We ran r2SCAN on Cd3Hg2S4Te (space group No. 44) ((100) in-plane biaxial strain of -3%) and found that its lattice parameter along the a axis is 4.160 Å, its length of lattice vector b is 4.426 Å, its c-axis length is 28.87 Å, its ρ is 6.212 g/cm³, its average nearest-neighbor distance ⟨d_NN⟩ is 2.566 Å and its minimum distance from Hg to its nearest neighbors is 2.556 Å.

When Sc2MoGa3 (space group No. 166) is calculated with PET-OMAD-S (machine-learned potential), the c44 is 68.43 GPa, the highest zone-center phonon frequency of the computed cell is 320.4 cm^-1, the Poisson's ratio (Hill) is 0.271, the longitudinal wave velocity of the polycrystalline aggregate is 5.328 km/s, the isotropic aggregate V_S is 2.986 km/s and the Debye temperature (elastic) is 384.0 K.